First-principles data

Mn3Ni (P63/mmc) by r2SCAN meta-GGA → average Mn vibrational frequency ωav 189 cm-1, average Ni vibrational frequency ωav 176 cm-1
CaMg₅S₆ (C2/m) by r2SCAN meta-GGA → average Ca vibrational frequency ωav 210 cm-1, average Mg vibrational frequency ωav 214 cm-1, average S vibrational frequency ωav 228 cm-1
PtH₂Cl₆ (C2/c) by r2SCAN+rVV10 → average Pt vibrational frequency ωav 151 cm-1, average H vibrational frequency ωav 1106 cm-1, average Cl vibrational frequency ωav 177 cm-1
Ag₂ZnSnTe₄ (I4̄2m) by r2SCAN+rVV10 → mean phonon frequency 107 cm-1, Debye temperature θD from the average phonon frequency 204 K, largest gap in the phonon spectrum 0 cm-1, zero-point energy 19.8 meV atom⁻¹, constant-volume specific heat capacity at 298 K 0.213 kJ/(kg K)
GaCrTeO₆ (P4₂nm) by r2SCAN+U → average Ga vibrational frequency ωav 233 cm-1, average Cr vibrational frequency ωav 328 cm-1, average Te vibrational frequency ωav 263 cm-1, average O vibrational frequency ωav 497 cm-1
NiCO3 (R-3c) by r2SCAN+U → average Ni vibrational frequency ωav 220 cm-1, average C vibrational frequency ωav 1026 cm-1, average O vibrational frequency ωav 563 cm-1
Nd₃GaO₆ (Cmc2₁) by r2SCAN meta-GGA → average Nd vibrational frequency ωav 145 cm-1, average Ga vibrational frequency ωav 247 cm-1, average O vibrational frequency ωav 403 cm-1
Al2SbAs (P-4m2) by r2SCAN+rVV10 → average Al vibrational frequency ωav 289 cm-1, average Sb vibrational frequency ωav 127 cm-1, average As vibrational frequency ωav 166 cm-1
Ba2HfSnO6 (Fm-3m) by r2SCAN meta-GGA → average Ba vibrational frequency ωav 107 cm-1, average Hf vibrational frequency ωav 168 cm-1, average Sn vibrational frequency ωav 223 cm-1, average O vibrational frequency ωav 388 cm-1
BaZnF4 (Cmc21) by r2SCAN meta-GGA → average Ba vibrational frequency ωav 98 cm-1, average Zn vibrational frequency ωav 193 cm-1, average F vibrational frequency ωav 252 cm-1
CaMgB14 (Imma) by r2SCAN meta-GGA → average Ca vibrational frequency ωav 213 cm-1, average Mg vibrational frequency ωav 340 cm-1, average B vibrational frequency ωav 692 cm-1
Cu2IrO5 (C2/c) by r2SCAN meta-GGA → average Cu vibrational frequency ωav 214 cm-1, average Ir vibrational frequency ωav 191 cm-1, average O vibrational frequency ωav 443 cm-1